Computed values

CN4Si2 (space group #41), Li substitutional on C (Li_C), μ_Li = -1.95 eV and μ_C = 0 eV, referenced to the elements | r2SCAN with HSE06 band edges (remark: the host itself is unstable; the chemical potentials are unsure; not converged with the cell's size; not checked against measurements) | formation energy in the +2 charge state with the Fermi level at the valence band maximum 0.23 eV | formation energy in the +1 charge state with the Fermi level at the valence band maximum 2.33 eV | formation energy in the 0 charge state with the Fermi level at the valence band maximum 5.19 eV
near-interfacial V_O in an amorphous HfO2/Al2O3 bilayer, both layers amorphous, 0.1 Å into the amorphous Al2O3 from interface 1, total charge 0, reaction: the O vacancy + H2 → 2 H on its cations | HSE06 (remark: one path at one site in one model; the vacancy has moved by the start; more than one step, with one saddle converged; a lower spin state wasn't relaxed; not checked against measurements) | activation barrier in the forward direction 0.96 eV
α-cristobalite SiO2(101) surface with 4.9 single silanol groups per nm², C atom (in C7H17HfN2O2; bonded to 3 H and C; one of 2 alike) of the adsorbed product of the step O-Hf(NEtMe)3* + HCOOH → O-Hf(NEtMe)2(O2CH)* + HNEtMe (earlier: Hf(NEtMe)4 binds at O-H and loses NEtMe as HNEtMe), 0.61 nm⁻² coverage | r2SCAN ΔSCF on r2SCAN+rVV10 geometries (remark: not checked against measurements; the product may have lower forms) | shift in C 1s binding energy from that of C bonded to 3 H and another C in tetrakis(ethylmethylamino)hafnium vapour -0.28 eV | initial-state contribution to the C 1s core-level shift relative to C bonded to 3 H and C in gaseous Hf(NEtMe)4 0.34 eV | final-state effect on the carbon 1s binding-energy shift relative to carbon bonded to 3 H and C in gas-phase Hf(NEtMe)4 -0.62 eV
isolated MgO(100) slab of 7 cation planes built from the B1 (Fm-3m) phase, 3×3 cell with bare faces: 1 Zn substituted for Mg, 79 Å² cell, dopant layer = outermost cation layer | PBEsol on r2SCAN+rVV10 geometries (remark: not checked against measurements) | solution energy (taking up wurtzite ZnO and giving off rock-salt MgO) 0.018 eV per Zn | doping-induced shift of the dopant-side vacuum level relative to the far-side vacuum level 0.08 eV